Simulation summary

rev-vdW-DF2 predicts that CH3C(O)2CHC(CH2)O adsorbed on Ru(10-15) has a smallest bond length between C of the adsorbate and Ru of the surface of 2.17 Å, a smallest bond length between O of the adsorbate and Ru of the surface of 2.02 Å, a max. C-C bond length (adsorbate) of 1.53 Å and a d_max(C-O) within the adsorbate of 1.43 Å.